Computed values

## α-cristobalite SiO<sub>2</sub>(101) surface with 4.9 single silanol groups per nm², band of the wag of CH2 bonded to two C (mixed with the bend of CH bonded to two C and Ir; C-C stretch of CH2 bonded to two C; the higher in wavenumber of 2 such; one mode per cell) at the reacting site after the step O-H* + Ir(MeCp)(chd) → O-Ir(chd)* + MeCpH (chd = 1,3-cyclohexadiene), computational cell 1.6 nm² in area
r2SCAN+rVV10 results
remark: the product may have lower forms
weight of the assigned motion in the band: 45 %

## Rh(111) with no preadsorbed species, band of the skeletal bend at C bonded to Co, O and three Rh (mixed with the antisymmetric Co-C stretch of CH bonded to two C and Co; antisymmetric Rh-C stretch of C bonded to Co, O and three Rh; one mode per cell) at the reacting site after the step CoCp(CO)2 → Co(C5H5)(CO)* + CO*, computational cell 1.0 nm² in area
r2SCAN+rVV10 results
remark: the product may have lower forms
weight of the assigned motion in the band: 25 %

## hydroxylated monoclinic HfO2(-111), with 2.3 terminal OH and 2.3 bridging OH per nm², band of the bend of OH bonded to two Hf (mixed with the Ti-O stretch of O bonded to Hf and Ti; the 4th highest in wavenumber of 5 such; one mode per cell) at the reacting site after the step O-H* + TiCl4 → O-TiCl3* + HCl, 1.3 nm² cell
r2SCAN+rVV10 results
remark: the product may have lower forms
weight of the assigned motion in the band: 48 %

## hydroxylated α-Al2O3(0001), with 15.3 bridging OH per nm², band of the antisymmetric Mo-O stretch of O bonded to two Al and Mo (mixed with the skeletal bend at Al bonded to six O; 2 modes per cell) at the reacting site after the step O-H* + (O)2MoF4* → (O)3MoF3* + HF (earlier: MoF6 binds at O-H and loses F as HF, then the grafted group loses F as HF to another O-H), 1.4 nm² cell
r2SCAN+rVV10 results
remark: the product may have lower forms; less sure, as it couples to atoms that were held
weight of the assigned motion in the band: 52 %

## β-Si<sub>3</sub>N<sub>4</sub>(0001) with surface densities of 6.0 nm⁻² for NH<sub>2</sub> and 6.0 nm⁻² for NH, band of the Hf-N stretch of NH2 bonded to Hf (one mode per cell) at the reacting site before the step N-Hf(NH2)(NEtMe)2* + NH3 → N-Hf(NH2)2(NEtMe)* + HNEtMe (earlier: Hf(NEtMe)4 binds at N-H and loses NEtMe as HNEtMe, then NH3 replaces the grafted group's NEtMe with NH2, releasing HNEtMe), computational cell 1.5 nm² in area
r2SCAN+rVV10 results
remark: less sure, as it couples to atoms that were held
weight of the assigned motion in the band: 64 %

## bare Mo(110), band of the umbrella of CH3 bonded to Mo and Si (mixed with the antisymmetric deformation of CH3 bonded to Mo and Si; 2 modes per cell) at the reacting site before the step F* + SiMe3* → SiMe3F (earlier: SiMe3F dissociates at its bond to F), 1.1 nm² cell
r2SCAN+rVV10 results
weight of the assigned motion in the band: 60 %

## Ru(0001) with no preadsorbed species, band of the skeletal bend at Co bonded to six C and three Ru (mixed with the skeletal bend at Ru bonded to C, O and 9 Ru; one mode per cell) at the reacting site after the step CoCp(CO)2 → Co(C5H5)(CO)* + CO*, computational cell 1.0 nm² in area
r2SCAN+rVV10 results
remark: the product may have lower forms
weight of the assigned motion in the band: 20 %